Calculated properties

KTaSe₂ [P6₃/mmc] was studied in DFT-PBEsol, where its compression modulus equals 66 GPa.

Cd₃Zn₅S₆Te₂ [P3m1] was studied in Stillinger-Weber (force field), where its compression modulus equals 86 GPa.